Simulation summary

At the SCAN+rVV10 level, AlBiTe₂ in C2/c, #15 shows an electronic density of states near the Fermi level (within about 0.4 eV) of 0.341 states/eV per atom.
According to vdW-DF3-opt2, Ba2CuAu in P63/mmc has an electronic density of states near the Fermi level (within about 0.4 eV) of 0.767 states/eV per atom and an enthalpy of mixing ΔH_mix from the P63/mmc end members BaCu and BaAu of -37.63 meV per atom.
At the r²SCAN level, HfZrAl in Pm, #6 shows an electronic density of states near the Fermi level (within about 0.4 eV) of 0.674 states/eV per atom, a max. Γ phonon freq. (computed cell) of 333.8 cm⁻¹ and an enthalpy of mixing ΔH_mix from the P6̄2m end members Zr₂Al and Hf₂Al of 14.13 meV per atom.
According to LDA (VWN), half-Heusler HfRuSb has an electronic density of states near the Fermi level (within about 0.4 eV) of 1.034 states/eV per atom.
According to HSE06, Hf₃Zr₃C in P1, #1 has an electronic density of states near the Fermi level (within about 0.4 eV) of 0.553 states/eV per atom and an enthalpy of mixing ΔH_mix from the P3̄1m end members Hf₆C and Zr₆C of 0.251 meV per atom.
At the AM05 level, Pd₉AlIn₂ in Immm, #71 shows an electronic density of states near the Fermi level (within about 0.4 eV) of 0.550 states/eV per atom.
At the optB88-vdW level, gold monoselenide in C2/m, #12 shows an electronic density of states near the Fermi level (within about 0.4 eV) of 0.147 states/eV per atom.
At the PBEsol level, IrCrO₄ in Cmmm, #65 shows an electronic density of states near the Fermi level (within about 0.4 eV) of 0.355 states/eV per atom, a spin polarization near the Fermi level of 28.41 %, a max. Γ phonon freq. (computed cell) of 731.8 cm⁻¹ and a maximum spin magnetic moment on a single atom of 1.763 Bohr magnetons.